Calculated properties

[r²SCAN] Ag3O4 (P21/c), (010) surface, 4.6 Å film: work function = 6.46 eV
[HISS] ZrTaSi (P-62m): volume = 17.7 Å³ per atom
[GGA-PBEsol] Y5ScCu4 (P4/mmm), (110) surface, 7.3 Å film: surface energy = 1.20 J/m²
[DFT-LDA] infinite-layer CaCuO2, nickel replacing copper, 1 out of 8: net spin moment of the cell = 0.003 μB, largest spin moment on one atom = 0.001 μB
[r²SCAN] La3CeCu2O8 (Amm2, #38) (remark: doubtful): density of states within about 0.4 eV of the Fermi level = 0.370 states/eV per atom
[HSE] MgZnPt3Si (R3m, #160) (remark: doubtful: it includes the strain energy of another functional's geometry): energy of mixing from Mg2Pt3Si and Zn2Pt3Si in the R-3m structure = -11.94 meV/atom
[HSE] MgCdZnSeS2 (C2, #5) (remark: doubtful: it includes the strain energy of another functional's geometry): energy of mixing from MgCdZnS3 and MgCdZnSe3 in the Imm2 structure = 1.372 meV/atom
[r²SCAN] MgCd3Ti4N8 (P1) (remark: doubtful: the cell and its end members may not have kept one structure): energy of mixing from CdTiN2 and MgTiN2 in the Pna21 structure = 15.00 meV/atom
[r²SCAN] Y4ScSe4 (I4/m, #87), (110) surface, 6.2 Å thick film: mean distance to the nearest neighbour = 2.752 Å, distance between the film's outermost nuclei = 4.992 Å, shortest distance between two atoms = 2.681 Å
[HSE] Hg2PCl2 (C2/m, #12): computed widest gap near the Fermi level = 2.530 eV, computed gap between filled and empty levels = 2.530 eV
[DFT-LDA] Sr3Cd2P4 (C2/m, #12), carbon replacing phosphorus (8-fold site), 1 out of 16 (remark: doubtful: the moment doesn't fit the electron count, so bands are partly filled on this k-mesh): net spin moment of the cell = 0.564 μB, largest spin moment on one atom = 0.187 μB
[HSE] AgAl (Fd-3m, #227), (001) surface, 4.0 Å thick film (remark: doubtful: it includes the strain energy of another functional's geometry): surface energy = 1.00 J/m²